Calculated properties

## wurtzite AlN with Hf on 6.25% of the cation sites and compensating vacancies on 2.08% of the cation sites, (0001) film at -3% biaxial strain, one quasi-random Al44Hf3N48 cell, lowest unconstrained path found for polarization reversal in 48 formula units
HSE06 on r²SCAN+rVV10 geometries results
computed electronic band gap (at the transition state): 3.47 eV

## alpha-cristobalite SiO2 (101) surface carrying 4.9 × 10¹⁴ single silanols/cm², band of the skeletal bend at CH bonded to two C and Zr (mixed with the bend of CH bonded to two C and Zr; skeletal bend at Zr bonded to five C, two N and O; the higher in wavenumber of 2 such; 2 modes per cell) at the reacting site after the step O-SiMe3* + ZrCp(NMe2)3 → O-Zr(C5H5)(NMe2)2* + SiMe3(NMe2) (earlier: SiMe3(NMe2) binds at O-H and loses NMe2 as HNMe2), 1.6 nm² per periodic cell
rev-vdW-DF2 results
remark: not checked against measurements; the product may have lower forms
IR intensity per cell with the field normal to the surface: 0.4 km/mol

## SiH2I2 adsorbed on Co/Si-terminated CoSi(100) precovered with 1.9 (Cp) per nm², 1.56 nm² cell
rev-vdW-DF2 results
remark: it may split as it lands
Bader charge on the adsorbate (net): -0.22 e
work function change upon adsorption, ΔΦ: 0.26 eV
highest harmonic vibrational frequency of the adsorbate: 2093 cm-1

## rutile germanium dioxide (space group No. 136), N substitutional on O (N(O)), N↑ − N↓ equivalent to 1 μB at q = 0 and 0 μB at q = -1
HSE06 + one-dimensional multiphonon theory results
remark: from an extrapolated curve; other routes probably dominate; such values missed their lab check badly, and real capture can be far faster
direct multiphonon hole capture cross-section at room temperature, charge state -1: 1.2e-15 cm²
direct multiphonon hole capture cross-section at 150 K, charge state -1: 1.3e-15 cm²
direct multiphonon hole capture cross-section at 450 K, charge state -1: 1.7e-15 cm²
direct multiphonon hole capture coefficient at room temperature for the defect in charge state -1: 1.2e-08 cm³/s
thermal activation energy of σp near 300 K, hole capture by the defect in charge state -1: 0.01 eV